Computed values

Task: estimate the r2SCAN result for the Y$_6$In$_2$O(111) surface (Fm$\bar{3}$m) (O-terminated, with Y$_3$In beneath and, on the other side, Y$_3$In-terminated, with Y$_3$In beneath).
Answer: averaged surface energy E$_{surf}$ 0.89 J m⁻² and azimuthally averaged mean surface stress (tensile > 0) 0.2 N/m